## NaHgPO4 (Cmcm)
DFT (r2SCAN) results
ρ_calc: 5.95 g cm⁻³
energy above the convex hull of competing phases: -29 meV atom⁻¹
cohesive energy per atom: 4.22 eV atom⁻¹

## Mg2C3 (C2/m)
DFT (r2SCAN) results
ρ_calc: 2.59 g cm⁻³
energy above the convex hull of competing phases: 112 meV atom⁻¹
cohesive energy per atom: 5.14 eV atom⁻¹
lab value: density 2.58 g/cm³ (β, monoclinic)

## Ba2Cu2O3 (C2/m)
DFT (r2SCAN) results
ρ_calc: 5.05 g cm⁻³
energy above the convex hull of competing phases: 41 meV atom⁻¹
cohesive energy per atom: 4.75 eV atom⁻¹

## SrLu2Te4 (Pnma)
DFT (r2SCAN) results
ρ_calc: 6.75 g cm⁻³
energy above the convex hull of competing phases: -2 meV atom⁻¹
cohesive energy per atom: 4.49 eV atom⁻¹

## hexagonal Mn5Si3
DFT (r2SCAN) results
ρ_calc: 5.89 g cm⁻³
energy above the convex hull of competing phases: -60 meV atom⁻¹
cohesive energy per atom: 4.15 eV atom⁻¹
DOS at the Fermi level: 0.35 per eV per atom
lab value: density 6.02 g/cm³ (X-ray)